Calculated properties

Calculations on monoclinic NbTe2 (C2/m) with r²SCAN+rVV10 yield a density of 7.23 g/cm³, an energy above competing phases of -53 meV/atom, a cohesive energy of 4.47 eV/atom and a states at Fermi level of 0.36 per eV per atom. Experimentally, it has a density of 7.6 g/cm³.
With HSE06, on the structure from r²SCAN, of the electrons alone, at long wavelengths, we obtain for CaBe2N2 (I4/mcm, tetragonal) a refractive index in HSE06 of 2.132 and a birefringence in HSE06 of 0.029.
With r²SCAN, we obtain for Ir2HfSi (P63/mmc, hexagonal) a magnetic moment of 0.0 μB/atom.
Calculations on MnPoO3 (Pnma) with r²SCAN with spin-orbit coupling yield a canting angle of 2.10 ° and a weak moment per magnetic atom of 0.174 μB.
Calculations on K5AuAs2 (P63/mmc) with r²SCAN+rVV10 yield a formation energy of -0.6 eV/atom.
Calculations on Co3Ni2Rh (C2/m, monoclinic) with r²SCAN+rVV10 yield a volume of 11 Å³/atom.
With r²SCAN+rVV10, we obtain for C2SCl4 (C2, monoclinic) a volume of 22 Å³/atom.
With GGA-PBE, we obtain for L10 MnIr a density of 15.33 g/cm³, an energy above competing phases of -156 meV/atom, a cohesive energy of 5.94 eV/atom and a states at Fermi level of 0.43 per eV per atom.
Calculations on ScSBr (P3m1, trigonal) with r²SCAN+rVV10 yield a volume of 25 Å³/atom.
Calculations on Ag2ZrF8 (I422, tetragonal) with r²SCAN yield a formation energy of -2.5 eV/atom.
With HSE, we obtain for LiGaGe2 (C2221, orthorhombic) a calculated least direct gap of 1.14 eV.
Calculations on LaAuSn (P63mc, hexagonal) with r²SCAN+rVV10 yield a density of 9.71 g/cm³, an energy above competing phases of -78 meV/atom, a cohesive energy of 4.80 eV/atom and a states at Fermi level of 0.09 per eV per atom.
With GGA-PBE, we obtain for SrTc2O8 (I-4) a density of 3.59 g/cm³, an energy above competing phases of -247 meV/atom and a cohesive energy of 5.53 eV/atom.
With r²SCAN, we obtain for HfMn2B4 (Immm, orthorhombic) a largest atomic moment of 2.45 μB, a magnetisation of 0.87 T, a size of the spin polarisation at Fermi level of 6 % and a lead of parallel spins over the best other order of 15.8 meV per magnetic atom.
With r²SCAN, we obtain for BaMg2N2 (P-3m1, trigonal) a magnetic moment of 0.0 μB/atom.
Calculations on Na5LiO3 (C2/m, monoclinic) with GGA-PBE yield a volume of 14 Å³/atom.
With r²SCAN, we obtain for LiScGe2O6 (R3, rhombohedral) a volume of 10 Å³/atom.
Calculations on TaCoOsGe (F-43m, cubic) with r²SCAN yield a largest atomic moment of 1.68 μB, a magnetisation of 0.41 T and a lead of parallel spins over the best other order of 51 meV per magnetic atom.
With r²SCAN+rVV10, we obtain for Rh2SnTe2 (P63/mmc, hexagonal) a formation energy of -0.4 eV/atom.
With HSE, we obtain for Li3CaF5 (Cmcm, orthorhombic) a calculated band gap of 10.2 eV.
With r²SCAN+U, we obtain for Li2WTcO6 (Pc, monoclinic) a density of 6.40 g/cm³.
Calculations on Bi2I3Cl3 (C2/c, monoclinic) with DFT-LDA yield a formation energy of -0.8 eV/atom.
Calculations on NaVH4 (P4/mmm, tetragonal) (ISPIN = 1) with r²SCAN yield a formation energy of -0.1 eV/atom.
Calculations on NiPdF4 (P-421m, tetragonal) with r²SCAN+U yield a magnetic moment of 0.0 μB/atom.
Calculations on lead(II) orthovanadate (C2, monoclinic) with GGA-PBE yield a magnetic moment of 0.0 μB/atom.
Calculations on Sc2NiSi2 (P4/mbm, tetragonal) with GGA-PBE yield a density of 4.23 g/cm³, an energy above competing phases of 68 meV/atom, a cohesive energy of 5.23 eV/atom and a states at Fermi level of 0.49 per eV per atom.
With r²SCAN+D4, Reuss's bound at 300 K, we obtain for Zr2Ir2BiSb (P3m1) a Reuss bulk modulus at 300 K by r2SCAN of 153 GPa.
With r²SCAN, we obtain for KLi2Be3P3 (C2/m, monoclinic) a density of 1.82 g/cm³, an energy above competing phases of 59 meV/atom and a cohesive energy of 3.42 eV/atom.
Calculations on sulfur(VI) oxide (Ama2, orthorhombic) with r²SCAN+rVV10 yield a density of 2.65 g/cm³, an energy above competing phases of 34 meV/atom and a cohesive energy of 4.04 eV/atom. As measured, SO3 (phase not stated) has a density of 2.29 g/cm³ (298 K) and a cohesive energy of 1480.8 kJ/mol (298 K).
With r²SCAN+rVV10, we obtain for Ag2InAlSe4 (Pc, monoclinic) a volume of 26 Å³/atom.
Calculations on MnFeCl4 (R-3m, rhombohedral) with r²SCAN+U+rVV10 yield a calculated least direct gap of 2.72 eV.
With r²SCAN, we obtain for BaCrAlP2 (P42/mmc) a density of 4.38 g/cm³, an energy above competing phases of 39 meV/atom and a cohesive energy of 4.04 eV/atom.